Q: What does GLLB-SC give for Zn₂CdSe₃ [P3m1] (at a pressure of 4.5 GPa)?
A: The calculated smallest direct gap is 1.837 eV.

Task: estimate the hybrid DFT (HSE06) result for Bi₄SnS₇ [P3̄m1].
Answer: calculated smallest direct gap 1.140 eV

Task: estimate the hybrid DFT (HSE06) result for rhombohedral LaAlO3 [R-3c] (+1% uniaxial strain along [11-20]).
Answer: calculated smallest direct gap 5.083 eV
Experiment gives unstrained LaAlO3 (perovskite, R-3c) a band gap of 5.6 eV.

Task: estimate the hybrid DFT (HSE06) result for Al₄GaInAs₆ [P3m1].
Answer: calculated smallest direct gap 1.391 eV